| Formula | Space group | Method | Result |
|---|---|---|---|
| titanium palladium silicide TiPdSi₂ | P2₁/m, no. 11 | PET-OMat-S (machine-learned potential) | arithmetic mean of the Voigt and Reuss shear moduli 41.48 GPa; Hill-averaged Young's modulus 113.1 GPa; VRH Poisson's ratio 0.363; polycrystalline longitudinal sound velocity 5.789 km/s; S-wave velocity of the polycrystalline material 2.682 km/s; Debye temperature (elastic) 363.4 K |
| scandium bismuth aluminum oxide ScBi₂AlO₆ | R3, no. 146 | DFT (PBEsol) | arithmetic mean of the Voigt and Reuss shear moduli 61.07 GPa; Hill-averaged Young's modulus 156.9 GPa; C11 247.5 GPa; C12 124.7 GPa |
| barium lead tin oxide Ba₆PbSnO₂ | P4/mmm, no. 123 | SevenNet-0+D3(BJ) (machine-learned potential) | arithmetic mean of the Voigt and Reuss shear moduli 17.02 GPa; Hill-averaged Young's modulus 44.96 GPa; C11 63.49 GPa; C12 31.08 GPa; C13 31.05 GPa; C33 63.37 GPa |
| Hg₈SSeTe₆ | Pmm2, no. 25 | MACE-MPA-0+D3(BJ) (machine-learned potential) | arithmetic mean of the Voigt and Reuss shear moduli 11.79 GPa; Hill-averaged Young's modulus 32.03 GPa; max. Γ phonon freq. (computed cell) 220.1 cm^-1; VRH Poisson's ratio 0.358; polycrystalline longitudinal sound velocity 2.629 km/s; S-wave velocity of the polycrystalline material 1.236 km/s |
| potassium thallium bismuth sulfide KTl₂Bi₃S₆ | C2/m, no. 12 | MACE-MPA-0 (machine-learned potential) | arithmetic mean of the Voigt and Reuss shear moduli 19.62 GPa; Hill-averaged Young's modulus 50.37 GPa; max. Γ phonon freq. (computed cell) 227.0 cm^-1; energy relative to the composition-weighted average of TlBiS₂ and KBiS₂ in their R-3m forms -4.197 meV atom⁻¹; VRH Poisson's ratio 0.284; polycrystalline longitudinal sound velocity 3.221 km/s |
| InGa₂As₂Sb | P3m1, no. 156 | DFT (PBE) | arithmetic mean of the Voigt and Reuss shear moduli 28.18 GPa; Hill-averaged Young's modulus 70.73 GPa; C11 87.64 GPa; C12 28.05 GPa; C13 24.59 GPa; C33 104.3 GPa |
| intermetallic Co₃Pd | Pmm2, no. 25 | SevenNet-0 (machine-learned potential) | arithmetic mean of the Voigt and Reuss shear moduli 53.17 GPa; Hill-averaged Young's modulus 143.4 GPa; VRH Poisson's ratio 0.348 |
| intermetallic FeNi₆ | C2/m, no. 12 | EAM (force field) | arithmetic mean of the Voigt and Reuss shear moduli 76.84 GPa; Hill-averaged Young's modulus 200.2 GPa; VRH Poisson's ratio 0.302; polycrystalline longitudinal sound velocity 5.549 km/s; S-wave velocity of the polycrystalline material 2.953 km/s; Debye temperature (elastic) 441.9 K |